Computed values

formula & case & functional & remark & Zr 3d5/2 core ionization energy (relative to the vacuum level of the surface with no adsorbate, calibrated using one experimental peak) [eV] \\
\hline
clean monoclinic ZrO$_2$($\bar{1}$11) surface & surface Zr atom (bonded to 6 O and H, and to Si of the adsorbate; 1.3 Å below the adsorbate-free surface's top heavy atom) beside reacted Si2H6 (split into SiH3 (on O) and SiH3 (on Zr)), surface coverage 0.75 nm⁻² & PBEsol ΔSCF on r²SCAN+rVV10 geometries & its lab check passed, but had no case like this; its calibration, in a metal, may not carry over; other products may be lower; less sure, as electrons probably drifted into a level that the hole pulls down; less sure for a transition metal in a compound & 186.38 \\